DFT results

Zn3V2O8 in Cmce, Zn-site In (In(Zn)) (site 1 of 2), site fraction 1/6 / r2SCAN+D3(BJ)-ATM / total spin moment m_s of the cell: 1 μB / maximum spin magnetic moment on a single atom: 0.382 μB
ScZn2Ga in P4/mmm, Ga-site Sn (SnGa), site fraction 1/8 / r2SCAN / lattice parameter along the a axis: 4.023 angstrom / lattice constant c: 4.119 angstrom / mean dopant–neighbour distance over the 12 closest atoms: 2.928 angstrom / relative change in volume per atom: 1.424 %
Sr2NiPoO6 in C2/m, O-site S (SO) (5-fold site), site fraction 1/18 / r2SCAN / ΔE_sub: 2.80 eV
Au3Ag2In3 in C2/m / r2SCAN+SOC / density of states within about 0.4 eV of the Fermi energy: 0.296 states/eV per atom
Ru2CoCu4Al in R3m, Al-site Zn (ZnAl), site fraction 1/4 / PET-OMat-S (machine-learned potential) / ΔE_sub: 0.96 eV
Pd5Se2 in C2/c, (001) slab, slab thickness = 10.9 Å / HSE06 (remark: doubtful: it includes the strain energy of another functional's geometry) / γ_surf: 0.71 J/m^2
Ba3CaSr2Fe2O12 in P-4 / vdW-DF (remark: doubtful: it includes the strain energy of another functional's geometry) / heat of formation: -2.35 eV/atom
V2ZnN in P63/mmc, neutral N-on-Zn antisite, 32-atom cell, from the pure elements / HSE06 (remark: doubtful: it includes the strain energy of another functional's geometry) / formation energy E_f: 1.62 eV
CdSe in Fm-3m, As substituting for Se, 1 in 27 / r2SCAN+rVV10 / theoretical HOMO-LUMO gap: 0.000 eV
TiCrAlC in P-6m2 / rMS-RPBEl / density of states within about 0.4 eV of the Fermi energy: 0.667 states/eV per atom
Ti2C, (100)-oriented film, ~10 Å thick, outermost Ti replaced by Ta / r2SCAN / workfunction: 3.54 eV
Sc3Pt2Al in Immm, (100) surface, 7.1 Å film / vdW-DF3-opt1 / density of states within about 0.2 eV of the Fermi energy: 0.730 states/eV per atom
NbRu5 in Cmmm, (100) slab, slab thickness = 7.6 Å / optB88-vdW (remark: doubtful: the average over energy may be far from the value at the Fermi level itself, and can even change the other way) / density of states within about 0.2 eV of the Fermi energy: 1.419 states/eV per atom
Mg6InSn in P4/mmm, Pb substituting for In, 1 in 8 / PBEsol (remark: doubtful) / density of states within about 0.4 eV of the Fermi energy: 0.436 states/eV per atom
RbCaVI4Cl2 in C2 / r2SCAN / theoretical E_g: 0.76 eV
HfZr2Zn3 in P4/mmm, (110) surface, 9.3 Å film / AM05 / workfunction: 3.38 eV
CoNi2Si3 in P21/m / BEEF-vdW / volume: 11.6 Å³/atom
Zr3Ti2Ag in P4/mmm / PBEsol / K_0: 108 GPa
Au2Zn2In in I4/mmm, neutral In-site vacancy (VIn), 25-atom simulation cell / PBEsol / density of states within about 0.4 eV of the Fermi energy: 0.303 states/eV per atom
Ru6CuRhAl16 in C2/m / r2SCAN / volume: 13.8 Å³/atom
Sr5N2S2 in C2/m, (010) slab, slab thickness = 7.3 Å / r2SCAN / γ_surf: 0.68 J/m^2
ZrCu4Zn in F-43m, neutral Zn-site vacancy (VZn), 24-atom supercell, elemental reference states / r2SCAN+D3(BJ)-ATM / formation energy E_f: 2.08 eV
Al3B2As5 in I-4m2, (100) surface, 7.4 Å film / HISS / EA: 4.25 eV
MgMnSi in P4/nmm, (100) slab, slab thickness = 7.6 Å / HSEsol / theoretical E_g: 0.00 eV